DFT results

Within DFT (r2SCAN), a Zn atom (bonded to 4 O; 2.83 Å from the defect) at interstitial H (charge +1; as a hydroxyl; nearest metals Zn at 2.3 Å, In at 2.5 Å, Zn at 2.8 Å, In at 2.9 Å and Zn at 3.1 Å) in amorphous InGaZnO4 (cooled at 270 K/ps) (remark: not checked against measurements; a learned potential made the glass; without the cell's charged background, about 0.2 eV higher per unit of positive charge; with the core hole its sign may differ) is found to have an initial-state zinc 1s core-electron binding energy minus its mean value in the film without defects of 0.29 eV and an initial-state zinc 1s core-electron binding energy minus that of the same atom without the defect of 0.20 eV.